[DFT-PBEsol] Ga2BP2As (I-4m2): E_form = -0.15 eV/atom
[CHGNet 0.3.0 (machine-learned potential)] AlIn2VO6 (#146): volume = 11.2 Å3/atom